DFT results

crystal	symmetry	system	theory	remark	result
Hf3Zr2O10	I4/mmm	-1.5% biaxial strain in the (001) plane	r2SCAN meta-GGA	-	lattice strain Δd/d0 of the (001) planes 0.565 %
Ti2PbGeO6	P4mm	-	MACE-MPA-0 (machine-learned potential)	without LO-TO splitting	highest phonon wavenumber at q = 0 (without LO–TO splitting) 817 cm⁻¹
Ba2YNbO6	Fm-3m	-	rev-vdW-DF2	doubtful	CBM effective mass 0.64 mₑ
Pb3S2Te	I4/mmm	-1% axial strain in the [001] direction	DFT-LDA	-	average lateral strain 0.077 %